Computed values

Within DFT (r2SCAN), Sn₄SSe₃ in R-3m (uniaxial strain ∥ [1-100]: -1.2%) is found to have a mean transverse strain of 0.379 %.
Be₂KCsBr₆ in Cm (-1.5% biaxial strain parallel to (100)) was studied in PBEsol+D3(BJ), where its energy relative to the unstrained cell equals 2.217 meV/atom and its mean in-plane stress, positive in tension equals -0.861 GPa.
platinum digermanide in Fm-3m was studied in DFT-PBEsol, where its formation energy equals -0.35 eV per atom.
tungsten dichloride dioxide in Pmc2₁ (-2% biaxial strain parallel to (100)) was studied in HSE06+BSE, where its binding energy of the lowest direct exciton equals 0.671 eV.
Within DFT-PBEsol, BaV2O6 in Pbam (on the lattice of BaNb2O6) is found to have a lowest optical phonon at the zone centre (negative if imaginary) of -481.4 cm⁻¹.
NbS₂IBr in P-1 was studied in MACE-MPA-0+D3(BJ) (machine-learned potential), where its formation energy equals -0.98 eV per atom.
HRhS₂ in Pmn2₁ was studied in rVV10, where its hole mass (harmonic mean over directions) equals 0.925 m_e, its shear modulus (Hill average) equals 28.70 GPa, its Young's modulus (Hill average) equals 71.11 GPa and its Poisson's ratio (Hill average) equals 0.239.
AgRb₂Br₃Cl in Amm2 was studied in DFT (LDA) (remark: doubtful: it includes the strain energy of another functional's geometry), where its formation energy equals -1.37 eV per atom.
Ru₂Si in Fm-3m (at 12 GPa) was studied in optB88-vdW, where its density of states within about 0.2 eV of the Fermi level equals 1.056 states/eV per atom and its mean Fermi velocity equals 5.093 10⁵ m/s.
Within DFT (r2SCAN), Al₂SrTe₂Se₂ in Pnc2 is found to have a static dielectric constant of 10.5.
Al₂PAs in P3m1 (lattice parameters set to Ga₂PAs values) was studied in hybrid DFT (HSE06), where its calculated band gap equals 2.30 eV.
Within DFT-PBEsol, Al₄CuPt in R-3m is found to have a bulk modulus of 119 GPa.